Q: What does r2SCAN with a full core hole give for an O atom (neighbours Ga at 1.83 Å (which has 4 O), Ga at 1.93 Å (5 O), Zn at 1.95 Å (4 O)) in InGaZnO4 quenched into the amorphous state at 270 K ps⁻¹ (defect-free, quenched sample 4, 1 eV broadening, energy scale calibrated to ZnO's measured peak) (remark: not checked against measurements; a learned potential made the glass)?
A: The σ_peak of the O K-edge absorption (single peak) is 1.32 Mb.

Q: What does LAK with a full core hole on r2SCAN geometries give for an O atom (neighbours Zn at 2.02 Å (which has 4 O), In at 2.06 Å (6 O), Zn at 2.07 Å (4 O), In at 2.14 Å (5 O)) in amorphous In-Ga-Zn oxide (In:Ga:Zn = 4:2:3) (defect-free, quenched sample 3, rearranged to a lower form, 1 eV broadening, energy scale calibrated to ZnO's measured peak) (remark: not checked against measurements; a learned potential made the glass)?
A: The O K-edge XANES peak height (absolute cross section, peak 1 of 4) is 0.61 Mb, the O K-edge XAS peak cross-section (peak 2 of 4) is 0.81 Mb, the absolute height of the 3rd of 4 oxygen K-edge absorption peaks is 0.78 Mb and the cross section at the 4th of 4 maxima in the O K-edge XANES is 0.40 Mb.

Task: estimate the r2SCAN with half a core hole result for an O atom (neighbours Ga at 1.88 Å (which has 4 O), In at 2.06 Å (5 O), In at 2.19 Å (6 O)) in a-In–Ga–Zn–O with cation ratio In:Ga:Zn = 1:1:2 (defect-free, quenched sample 2, 1 eV broadening, energy scale calibrated to ZnO's measured peak) (remark: not checked against measurements; a learned potential made the glass).
Answer: O K-edge XANES peak height (absolute cross section, peak 1 of 2) 1.07 Mb and O K-edge XAS peak cross-section (peak 2 of 2) 1.02 Mb

Task: estimate the r2SCAN with a full core hole result for an O atom (neighbours Zn at 2.04 Å (which has 4 O), Zn at 2.07 Å (4 O), In at 2.15 Å (5 O), In at 2.21 Å (6 O); 2.74 Å from the defect) at an O vacancy (charge 0; the missing O was bonded to 2 In and 2 Zn; nearest metals Zn at 1.6 Å, In at 2.0 Å, Zn at 2.1 Å, In at 2.3 Å and Zn at 3.4 Å) in amorphous In-Zn oxide (In:Zn = 1:1) (1 eV broadening, energy scale calibrated to ZnO's measured peak) (remark: not checked against measurements; a learned potential made the glass; it may ionize in a larger cell).
Answer: O K-edge XANES peak height (absolute cross section, peak 1 of 2) 0.83 Mb and O K-edge XAS peak cross-section (peak 2 of 2) 0.97 Mb

Q: What does r2SCAN with a full core hole give for the mean spectrum of 8 random O atoms in amorphous In-Ga-Zn oxide (In:Ga:Zn = 2:1:2) (defect-free, quenched sample 1, 1 eV broadening, energy scale calibrated to ZnO's measured peak) (remark: not checked against measurements; a learned potential made the glass)?
A: The O K-edge XANES peak height (absolute cross section, peak 1 of 2) is 0.94 Mb and the O K-edge XAS peak cross-section (peak 2 of 2) is 0.78 Mb.

Q: What does LAK with a full core hole on r2SCAN geometries give for an O atom (neighbours Ga at 1.82 Å (which has 4 O), Ga at 1.91 Å (6 O), Zn at 2.00 Å (5 O)) in a-In–Ga–Zn–O with cation ratio In:Ga:Zn = 1:3:2 (defect-free, quenched sample 1, 1 eV broadening, energy scale calibrated to ZnO's measured peak) (remark: not checked against measurements; a learned potential made the glass)?
A: The O K-edge XANES peak height (absolute cross section, peak 1 of 2) is 1.24 Mb and the O K-edge XAS peak cross-section (peak 2 of 2) is 0.60 Mb.

Q: What does LAK with a full core hole on r2SCAN geometries give for an O atom (neighbours In at 2.08 Å (which has 5 O), Ga at 2.09 Å (5 O), In at 2.12 Å (5 O), Zn at 2.14 Å (5 O)) in amorphous In-Ga-Zn oxide (In:Ga:Zn = 5:1:6) (defect-free, quenched sample 4, 1 eV broadening, energy scale calibrated to ZnO's measured peak) (remark: not checked against measurements; a learned potential made the glass)?
A: The O K-edge XANES peak height (absolute cross section, peak 1 of 4) is 1.06 Mb, the O K-edge XAS peak cross-section (peak 2 of 4) is 0.66 Mb, the absolute height of the 3rd of 4 oxygen K-edge absorption peaks is 0.64 Mb and the cross section at the 4th of 4 maxima in the O K-edge XANES is 0.38 Mb.

Task: estimate the LAK with a full core hole on r2SCAN geometries result for an O atom (neighbours Ga at 1.86 Å (which has 4 O), In at 2.11 Å (5 O), In at 2.17 Å (5 O)) in amorphous oxide of In and Ga in the atomic ratio 1:1 (defect-free, quenched sample 2, 1 eV broadening, energy scale calibrated to ZnO's measured peak) (remark: not checked against measurements; a learned potential made the glass).
Answer: O K-edge XANES peak height (absolute cross section, peak 1 of 3) 1.04 Mb, O K-edge XAS peak cross-section (peak 2 of 3) 0.87 Mb and absolute height of the 3rd of 3 oxygen K-edge absorption peaks 0.37 Mb

Q: What does LAK with a full core hole on r2SCAN geometries give for an O atom (neighbours Ga at 1.89 Å (which has 4 O), Zn at 2.03 Å (4 O), Ga at 2.15 Å (5 O), In at 2.17 Å (5 O)) in a-In–Ga–Zn–O with cation ratio In:Ga:Zn = 1:1:4 (defect-free, quenched sample 3, 1 eV broadening, energy scale calibrated to ZnO's measured peak) (remark: not checked against measurements; a learned potential made the glass)?
A: The O K-edge XANES peak height (absolute cross section, peak 1 of 3) is 1.13 Mb, the O K-edge XAS peak cross-section (peak 2 of 3) is 0.65 Mb and the absolute height of the 3rd of 3 oxygen K-edge absorption peaks is 0.42 Mb.

Q: What does r2SCAN with a full core hole give for an O atom (of a hydroxyl; neighbours In at 2.18 Å (which has 5 O), In at 2.19 Å (5 O); H at 0.982 Å; 0.98 Å from the defect) at interstitial H (charge +1; as a hydroxyl; nearest metals In at 2.6 Å, In at 2.6 Å, In at 3.0 Å, In at 3.1 Å and In at 3.2 Å) in a-In–Ga–Zn–O with cation ratio In:Ga:Zn = 10:1:1 (1 eV broadening, energy scale calibrated to ZnO's measured peak) (remark: not checked against measurements; a learned potential made the glass; includes a lasting rearrangement of the glass)?
A: The O K-edge XANES peak height (absolute cross section, peak 1 of 2) is 1.17 Mb and the O K-edge XAS peak cross-section (peak 2 of 2) is 1.10 Mb.

Task: estimate the LAK with a full core hole on r2SCAN geometries result for an O atom (neighbours Ga at 1.90 Å (which has 4 O), In at 2.24 Å (5 O), In at 2.24 Å (6 O), In at 2.30 Å (6 O)) in amorphous oxide of In and Ga in the atomic ratio 3:1 (defect-free, quenched sample 2, 1 eV broadening, energy scale calibrated to ZnO's measured peak) (remark: not checked against measurements; a learned potential made the glass).
Answer: O K-edge XANES peak height (absolute cross section, peak 1 of 2) 1.41 Mb and O K-edge XAS peak cross-section (peak 2 of 2) 0.71 Mb

Q: What does LAK with a full core hole on r2SCAN geometries give for an O atom (neighbours Ga at 1.86 Å (which has 4 O), Zn at 1.95 Å (4 O), In at 2.15 Å (5 O)) in a-In–Ga–Zn–O with cation ratio In:Ga:Zn = 1:3:6 (defect-free, quenched sample 1, 1 eV broadening, energy scale calibrated to ZnO's measured peak) (remark: not checked against measurements; a learned potential made the glass)?
A: The O K-edge XANES peak height (absolute cross section, peak 1 of 4) is 0.85 Mb, the O K-edge XAS peak cross-section (peak 2 of 4) is 0.72 Mb, the absolute height of the 3rd of 4 oxygen K-edge absorption peaks is 0.84 Mb and the cross section at the 4th of 4 maxima in the O K-edge XANES is 0.51 Mb.

Task: estimate the r2SCAN with a full core hole result for an O atom (neighbours Zn at 1.97 Å (which has 4 O), In at 2.14 Å (6 O), In at 2.31 Å (6 O), In at 2.51 Å (6 O)) in a-In–Ga–Zn–O with cation ratio In:Ga:Zn = 3:1:1 (defect-free, quenched sample 1, 1 eV broadening, energy scale calibrated to ZnO's measured peak) (remark: not checked against measurements; a learned potential made the glass).
Answer: O K-edge XANES peak height (absolute cross section, peak 1 of 2) 1.01 Mb and O K-edge XAS peak cross-section (peak 2 of 2) 0.68 Mb

Task: estimate the LAK with a full core hole on r2SCAN geometries result for an O atom (neighbours Zn at 2.08 Å (which has 5 O), Zn at 2.09 Å (5 O), In at 2.10 Å (5 O), In at 2.12 Å (5 O)) in amorphous oxide of In and Zn in the atomic ratio 1:3 (defect-free, quenched sample 2, 1 eV broadening, energy scale calibrated to ZnO's measured peak) (remark: not checked against measurements; a learned potential made the glass).
Answer: O K-edge XANES peak height (absolute cross section, peak 1 of 3) 0.67 Mb, O K-edge XAS peak cross-section (peak 2 of 3) 0.67 Mb and absolute height of the 3rd of 3 oxygen K-edge absorption peaks 0.91 Mb

Q: What does LAK with a full core hole on r2SCAN geometries give for an O atom (of a hydroxyl; neighbours In at 2.21 Å (which has 6 O), In at 2.33 Å (6 O), In at 2.44 Å (5 O); H at 1.005 Å; 1.01 Å from the defect) at interstitial H (charge +1; as a hydroxyl; nearest metals In at 2.5 Å, In at 2.6 Å, In at 2.7 Å, In at 2.7 Å and In at 3.0 Å) in amorphous In-Ga-Zn oxide (In:Ga:Zn = 5:1:3) (1 eV broadening, energy scale calibrated to ZnO's measured peak) (remark: not checked against measurements; a learned potential made the glass)?
A: The O K-edge XANES peak height (absolute cross section, peak 1 of 2) is 0.93 Mb and the O K-edge XAS peak cross-section (peak 2 of 2) is 1.43 Mb.

Task: estimate the r2SCAN with a full core hole result for an O atom (of a hydroxyl; neighbours Zn at 1.99 Å (which has 4 O), In at 2.16 Å (6 O), In at 2.51 Å (6 O); H at 0.971 Å; 0.97 Å from the defect) at interstitial H (charge +1; as a hydroxyl; nearest metals Zn at 2.3 Å, In at 2.5 Å, Zn at 2.6 Å, In at 2.6 Å and In at 2.8 Å) in a-In–Ga–Zn–O with cation ratio In:Ga:Zn = 2:2:1 (1 eV broadening, energy scale calibrated to ZnO's measured peak) (remark: not checked against measurements; a learned potential made the glass).
Answer: O K-edge XANES peak height (absolute cross section, peak 1 of 2) 1.50 Mb and O K-edge XAS peak cross-section (peak 2 of 2) 0.86 Mb

Q: What does r2SCAN with half a core hole give for an O atom (neighbours In at 2.11 Å (which has 5 O), In at 2.12 Å (6 O), In at 2.13 Å (6 O), In at 2.34 Å (6 O)) in amorphous In2O3 (defect-free, quenched sample 3, 1 eV broadening, energy scale calibrated to ZnO's measured peak) (remark: not checked against measurements; a learned potential made the glass)?
A: The O K-edge XANES peak height (absolute cross section, peak 1 of 3) is 1.33 Mb, the O K-edge XAS peak cross-section (peak 2 of 3) is 1.05 Mb and the absolute height of the 3rd of 3 oxygen K-edge absorption peaks is 0.33 Mb.

Task: estimate the r2SCAN with a full core hole result for an O atom (neighbours In at 2.07 Å (which has 5 O), In at 2.11 Å (5 O), In at 2.18 Å (6 O)) in a-In–Ga–Zn–O with cation ratio In:Ga:Zn = 2:1:1 (defect-free, quenched sample 1, 1 eV broadening, energy scale calibrated to ZnO's measured peak) (remark: not checked against measurements; a learned potential made the glass).
Answer: O K-edge XANES peak height (absolute cross section, peak 1 of 3) 0.91 Mb, O K-edge XAS peak cross-section (peak 2 of 3) 0.72 Mb and absolute height of the 3rd of 3 oxygen K-edge absorption peaks 0.72 Mb

Q: What does LAK with a full core hole on r2SCAN geometries give for an O atom (neighbours Ga at 1.88 Å (which has 5 O), Ga at 1.89 Å (5 O), Ga at 1.91 Å (5 O)) in amorphous Ga2O3 (defect-free, quenched sample 4, 1 eV broadening, energy scale calibrated to ZnO's measured peak) (remark: not checked against measurements; a learned potential made the glass)?
A: The O K-edge XANES peak height (absolute cross section, peak 1 of 3) is 1.18 Mb, the O K-edge XAS peak cross-section (peak 2 of 3) is 1.06 Mb and the absolute height of the 3rd of 3 oxygen K-edge absorption peaks is 0.38 Mb.